DFT results

PET-MAD-S 1.6 (machine-learned potential) predicts that hexagonal ZnCuAs [P63mc] has a volume per atom of 18 Å3/atom.